At the DFT (r2SCAN) level, MoIn2O6 (P4_2/mnm, tetragonal) (T = 300 K) shows a κ_lat (a axis) of 8.1 W m⁻¹ K⁻¹, a κ_lat (b axis) of 8.1 W m⁻¹ K⁻¹ and a κ_lat (c axis) of 7.6 W m⁻¹ K⁻¹.

According to r2SCAN+rVV10, NdSBr (P21/c) (at 300 K) has a κ_lat (a axis) of 1.5 W m⁻¹ K⁻¹, a κ_lat (b axis) of 2.4 W m⁻¹ K⁻¹ and a κ_lat (c axis) of 2.1 W m⁻¹ K⁻¹.

According to DFT (r2SCAN), LaAg2O4 (C2/c) (at 600 K) has a lattice thermal conductivity of 5.1 W m⁻¹ K⁻¹, a lattice contribution to thermal conductivity in the isotopically pure limit of 5.1 W m⁻¹ K⁻¹, a lattice thermal conductivity including grain-boundary scattering (100 nm grains) of 3.8 W m⁻¹ K⁻¹, a lattice contribution to the thermal diffusivity of 1.8 mm²/s, a constant-volume volumetric heat capacity ρc_v of 2.86 MJ/(m³ K) and an anharmonic phonon line width in % of frequency (heat-capacity-weighted average) of 2.9.

At the DFT (r2SCAN) level, La4Bi2O9 (P1) (at 300 K) shows a κ_lat (a axis) of 1.3 W m⁻¹ K⁻¹, a κ_lat (b axis) of 1.5 W m⁻¹ K⁻¹ and a κ_lat (c axis) of 1.2 W m⁻¹ K⁻¹.